DFT results

Crystal	Space group	System	Method	Remark	Result
intermetallic MoWFe4Pt6	#139	-	TM	-	magnetic moment 1.14 Bohr magnetons per atom
bridgmanite (magnesium metasilicate)	-	H dopant on an O site (H_{O}) (4-fold site), 1 out of 24	SevenNet-0+D3(BJ) (machine-learned potential)	-	substitution energy 5.37 eV
intermetallic SrZnRhSn2	#129	(1 0 0) surface, film 6.9 angstroms in thickness	PBEsol	doubtful	DOS within ~0.2 eV of E_F 0.579 states/eV per atom
intermetallic HfPd3Ga2	#164	Li dopant on a Pd site (Li_{Pd}) (next to 7 Ga, 1 Hf and 6 Pd), 1 out of 18	PET-MAD-S 1.6 (machine-learned potential)	-	substitution energy 0.33 eV
SbGaTe3	#11	-	rVV10	-	DOS within ~0.2 eV of E_F 0.136 states/eV per atom; shear modulus (VRH average) 11.03 GPa; modulus of elasticity (Hill average) 28.54 GPa; ν (Hill average) 0.294
zirconium titanium nitride ZrTiN2	#141	(0 0 1) surface, film 4.4 angstroms in thickness	r²SCAN	-	average distance from each atom to its closest neighbor 2.103 Å; slab thickness between the outermost nuclei 2.243 Å; shortest nearest-neighbor distance 2.052 Å
Rb3HCl2	P-3m1	(10-10) surface, 11.7 Å film	HSE06	-	EA 0.86 eV
Bi4Se7S	#8	-	HSE06+D3	-	D_calc 7.153 g/cm^3; average distance from each atom to its closest neighbor 2.563 Å; lattice parameter a 16.61 Å; lattice parameter b 4.140 Å; c-axis lattice parameter 12.09 Å; angle β between the conventional lattice vectors a and c 127.5 degrees
Hg2As3Br	#15	(1 1 0) surface, film 12.1 angstroms in thickness	r2SCAN+D3(BJ)	-	EA 4.54 eV
intermetallic Ag4ZnIn2	#12	(0 0 1) surface, film 14.6 angstroms in thickness	HSE06	-	workfunction 3.96 eV
Co6GaAl5	Cmmm	(010) surface, 18.0 Å film	MACE-MPA-0 (machine-learned potential)	-	surface energy γ 2.09 J/m2
beryllium mercury sulfide BeHgS2	#160	(11-20) surface, film 3.7 angstroms in thickness	HSE06	-	calculated smallest direct gap 3.495 eV
scandium iron silicide Sc2Fe3Si	#194	(10-10) surface, film 4.2 angstroms in thickness	PBEsol+DMFT	-	calculated band gap 0.00 eV
rhombohedral Mn5Al8	-	Zn dopant on a Mn site (Zn_{Mn}) (next to 6 Al and 6 Mn), 1 out of 10	r²SCAN	-	lattice parameter a 12.95 Å; c-axis lattice parameter 7.832 Å; average bond length at the dopant site (12 nearest neighbors) 2.686 Å; volume change per atom 2.135 %
intermetallic Mo2CoAl9	#1	-	LDA	-	DOS within ~0.4 eV of E_F 0.515 states/eV per atom
intermetallic LaY4Al2	#166	-	HSE12s	-	calculated band gap 0.00 eV